Computed values

When an O atom (bonded to 1 In, 2 Ga and 1 Zn; 3.41 Å from the defect) at interstitial H (charge -1; as a hydroxyl; nearest metals Zn at 2.5 Å, Zn at 2.6 Å, In at 2.6 Å, In at 2.8 Å and Ga at 2.9 Å) in InGaZnO$_4$ in the amorphous phase is calculated with LAK on r2SCAN geometries (remark: such values missed their lab check; a learned potential made the glass; metals trap two of the electrons, and in HSE06 such forms are almost never as stable as charge +1; includes a lasting rearrangement of the glass), the ¹⁷O NMR quadrupolar coupling parameter C_Q is 2.20 MHz.

When the point defect $\mathrm{O_{i}}$ in β-Ga$_2$O$_3$ (C2/m) (ground-state structure at each charge state q) is calculated with HSE (remark: not checked against measurements), the V$_{rel}$ (q = 0) is 8.7 Å3, the dE_f/dε for biaxial strain in the (001) plane, tension positive, q = 0 is -139 meV/% and the strain derivative of the defect formation energy under uniaxial tension along [100], charge state 0 is 4 meV/%.

We ran optB88-vdW//rev-vdW-DF2 on SiH$_2$N(CH$_3$)$_2$(a) → SiHN(CH$_3$)$_2$(a) + H(a) on the Mo(321) facet (remark: the same calculation in rev-vdW-DF2 missed its lab check) and found that its activation energy (E$_a$) relative to the adsorbed reactant state is 0.12 eV.

When SiH(GeH$_3$)$_2$-SiH$_3$(aq) (initial state, bond at the dash not yet attacked) is calculated with ωB97M-V/SMD//B3LYP-D4, the Wiberg bond order between the central Si and the leaving Si is 1, the net atomic charge of the silicon centre from intrinsic atomic orbitals is 0.09 e, the IAO atomic charge on the departing Si atom is 0.41 e, the E(HOMO) is -9.526 eV and the orbital energy of the possibly diffuse LUMO is 1.182 eV.

We ran CCSD(T)//ωB97X-D3(BJ) on the gas-phase dissociation Se(iPr)Cl → SeCl + iPr (remark: not checked against measurements) and found that its 0 K bond dissociation energy is 2.59 eV.

We ran rev-vdW-DF2 on the reaction W(CH3)* → W(CH2)* + H* on W(110) and found that its stretched C-H bond length in the TS geometry (bond breaking) is 1.56 Å, its modulus of the imaginary harmonic frequency of the transition structure on a rigid slab is 995 cm⁻¹, its Bader charge on the adsorbate in the transition state (net) is -0.48 e and its ZPE correction to E$_a$,fwd is -0.12 eV.

We ran r²SCAN on interstitial H atom in the vicinity of the a-HfO$_2$/a-SiO$_2$ interface (depth of 4.0 Å in amorphous HfO$_2$ from interface 2, 1 O neighbor(s) in charge state +1, 3 Hf neighbor(s) in charge state -1) (remark: one site in one model; the H stays a proton, with its electrons on the stack's own atoms; not converged with the cell's size; its depth differs with its charge; the same calculation in HSE06 missed its lab check) and found that its effective correlation energy U (negative for negative-U behavior), charge state 0 is -2.01 eV.

We ran ωB97M-V with measured sublimation enthalpies and rev-vdW-DF2's formation energy of the solid on the reaction 19/3 AlI3(g) + 5 NiCl2(g) → Ni5Al3(s) + 10/3 AlCl3(g) + 19/2 I2(g) (remark: this method missed its lab check) and found that its ΔH$_r$ at 298 K is -1.78 eV.

We ran r²SCAN on an H atom (neighbours Ga at 1.57 Å (which has 3 O), Zn at 1.96 Å (3 O); nearest O at 2.47 and 2.67 Å; H at 2.12 Å) at an O vacancy holding two H (charge +1; as two H on metals; the missing O was bonded to 2 Ga and 2 Zn; nearest metals Ga at 2.0 Å, Zn at 2.0 Å, Zn at 2.3 Å, Ga at 2.4 Å and Ga at 3.3 Å) in amorphous Ga-Zn-O with Ga:Zn = 5:1 (remark: a learned potential made the glass; this form is never the stable one in HSE06) and found that its one-third of the trace of the ¹H hyperfine tensor is 72.8 MHz, its smallest-magnitude principal value of the ¹H hyperfine tensor is 67.6 MHz, its intermediate-magnitude principal value of the ¹H hyperfine tensor is 69.3 MHz and its largest-magnitude eigenvalue of the ¹H hyperfine matrix is 81.5 MHz.

We ran rev-vdW-DF2 on the reaction Ti(N(CH3)2)2Cl2* + SiI3* → Ti(N(CH3)2)2Cl* + SiClI3* on Si-terminated C54-TiSi2(111) (remark: a lower path, on which other bonds change too, may exist; further bonds break past the saddle) and found that its stretched Ti-Cl bond length in the TS geometry (bond breaking) is 3.49 Å, its Cl–Si distance in the transition state, forming bond is 2.65 Å, its modulus of the imaginary harmonic frequency of the transition structure on a rigid slab is 7 cm⁻¹, its Bader charge on the adsorbate in the transition state (net) is -1.38 e and its ZPE correction to E$_a$,fwd is -0.05 eV.

We ran ωB97M-V//ωB97X-D3(BJ) on the gas-phase dissociation EtCp⁺ → C5H4⁺ (SMILES [C]1C=CC=C1) + C2H5 (parent molecule: ethylcyclopentadienyl radical) (remark: not checked against measurements; a ground state's spin is unsure) and found that its ΔE$_{diss}$(0 K) is 5.09 eV.

When gas-phase SnCl$_3$(NH$_2$) fragmentation yielding SnCl$_3$ and NH$_2$ is calculated with CCSD(T)//ωB97X-D3(BJ) (remark: not checked against measurements), the 0 K bond dissociation energy is 3.11 eV.